{"formula": "PbTe₃", "sg": "#123", "case": "(001)-oriented surface, outermost layer a half-occupied layer of PbTe, subsurface 2 Te", "xc": "r²SCAN+rVV10", "mean tensile surface stress (τ_11 + τ_22)/2 [N/m]": 1.8}
{"formula": "Ag2In2SeS3", "sg": "C2", "case": "(001) surface, ending in S over In, from the bulk band edges", "xc": "HSE06", "valence band maximum below the vacuum level [eV]": 6.38}